First-principles data

We ran r²SCAN on a Zn atom (bonded to 5 O; to 4 O without the defect; 3.69 Å from the defect) at an O vacancy (charge 0; the missing O was bonded to 1 In, 2 Ga and 1 Zn; nearest metals In at 1.6 Å, Ga at 2.0 Å, Zn at 2.1 Å, Ga at 2.2 Å and Zn at 3.6 Å) in amorphous In-Ga-Zn oxide (In:Ga:Zn = 1:3:2) (remark: not checked against measurements; a learned potential made the glass; with the core hole its sign may differ) and found that its initial-state Zn 1s binding-energy shift (relative to its element's mean in the defect-free film) is -0.21 eV and its initial-state Zn 1s binding-energy shift (relative to the same atom without the defect) is -0.20 eV.
When a Zn atom (bonded to 4 O; 3.61 Å from the defect) at interstitial H (charge +1; as a hydroxyl; nearest metals Zn at 2.4 Å, Zn at 2.4 Å, Zn at 2.4 Å, Zn at 2.6 Å and In at 2.7 Å) in a-In–Ga–Zn–O with cation ratio In:Ga:Zn = 1:1:4 is calculated with r²SCAN (remark: not checked against measurements; a learned potential made the glass; includes a lasting rearrangement of the glass; without the cell's charged background, about 0.2 eV higher per unit of positive charge; with the core hole its sign may differ), the initial-state Zn 1s binding-energy shift (relative to its element's mean in the defect-free film) is -0.19 eV and the initial-state Zn 1s binding-energy shift (relative to the same atom without the defect) is -0.07 eV.
We ran r²SCAN on a Zn atom (bonded to 4 O; to 5 O without the defect; 3.77 Å from the defect) at interstitial H (charge -1; as a hydroxyl; nearest metals Zn at 2.2 Å, Zn at 2.3 Å, Zn at 2.4 Å, Zn at 2.4 Å and Zn at 2.5 Å) in amorphous InZnO_x (In/Zn = 1/5) (remark: not checked against measurements; a learned potential made the glass; metals trap two of the electrons, and in HSE06 such forms are almost never as stable as charge +1; includes a lasting rearrangement of the glass; without the cell's charged background, about 0.2 eV higher per unit of positive charge; with the core hole its sign may differ) and found that its initial-state Zn 1s binding-energy shift (relative to its element's mean in the defect-free film) is -0.19 eV and its initial-state Zn 1s binding-energy shift (relative to the same atom without the defect) is -0.17 eV.
When a Zn atom (bonded to 4 O; 3.82 Å from the defect) at an O vacancy (charge +2; the missing O was bonded to 2 In and 2 Ga; nearest metals Ga at 2.4 Å, In at 2.5 Å, Ga at 2.6 Å, In at 2.9 Å and In at 3.6 Å) in amorphous In-Ga-Zn oxide (In:Ga:Zn = 2:3:1) is calculated with r²SCAN (remark: not checked against measurements; a learned potential made the glass; without the cell's charged background, about 0.2 eV higher per unit of positive charge; with the core hole its sign may differ), the initial-state Zn 1s binding-energy shift (relative to its element's mean in the defect-free film) is -0.14 eV and the initial-state Zn 1s binding-energy shift (relative to the same atom without the defect) is 0.15 eV.
When a Zn atom (neighbours O at 1.90, 1.98 and 2.04 Å; H at 1.72 Å; nearest metal Ga at 2.91 Å; 1.72 Å from the defect) at interstitial H (charge -1; as H on metal; nearest metals Zn at 1.7 Å, Zn at 1.7 Å, Ga at 2.5 Å, Ga at 3.1 Å and Ga at 3.3 Å) in amorphous Ga-Zn oxide (Ga:Zn = 2:1) is calculated with r²SCAN (remark: not checked against measurements; a learned potential made the glass; usually not the lowest form at this charge; includes a lasting rearrangement of the glass; without the cell's charged background, about 0.2 eV higher per unit of positive charge; with the core hole its sign may differ), the initial-state Zn 1s binding-energy shift (relative to its element's mean in the defect-free film) is 0.40 eV and the initial-state Zn 1s binding-energy shift (relative to the same atom without the defect) is 0.25 eV.
We ran r²SCAN on a Zn atom (bonded to 4 O; to 5 O without the defect; 2.11 Å from the defect) at an O vacancy with one H 2.5 Å away (charge -1; as H on metal; the missing O was bonded to 1 In and 3 Zn; the metals nearest to the vacant site are In at 1.6 Å, Zn at 1.8 Å, Zn at 1.8 Å, Zn at 2.1 Å and In at 3.4 Å) in amorphous InZnO_x (In/Zn = 1/2) (remark: not checked against measurements; a learned potential made the glass; it may ionize in a larger cell; metals trap two of the electrons, and in HSE06 such forms are almost never as stable as charge +1; without the cell's charged background, about 0.2 eV higher per unit of positive charge; with the core hole its sign may differ) and found that its initial-state Zn 1s binding-energy shift (relative to its element's mean in the defect-free film) is 0.52 eV and its initial-state Zn 1s binding-energy shift (relative to the same atom without the defect) is 0.36 eV.
When a Zn atom (neighbours O at 2.00, 2.02, 2.04 and 2.08 Å; nearest metal Zn at 2.76 Å) in amorphous In-Zn oxide (In:Zn = 1:1) (defect-free, quenched sample 6) is calculated with r²SCAN (remark: not checked against measurements; a learned potential made the glass), the initial-state Zn 1s binding-energy shift (relative to its element's mean in the defect-free film) is 0.40 eV.
We ran r²SCAN on a Zn atom (bonded to 5 O; to 4 O without the defect; 3.53 Å from the defect) at an O vacancy with one H 4.1 Å away (charge +1; as H on metal; the missing O was bonded to 2 Ga and 1 Zn; the metals nearest to the vacant site are Zn at 2.0 Å, Ga at 2.5 Å, Ga at 3.3 Å, In at 3.6 Å and In at 3.7 Å) in reduced-density amorphous InGaZnO4 (ρ = 4.75 g cm⁻³) (remark: not checked against measurements; a learned potential made the glass; includes a lasting rearrangement of the glass; without the cell's charged background, about 0.2 eV higher per unit of positive charge; with the core hole its sign may differ) and found that its initial-state Zn 1s binding-energy shift (relative to its element's mean in the defect-free film) is -0.08 eV and its initial-state Zn 1s binding-energy shift (relative to the same atom without the defect) is -0.27 eV.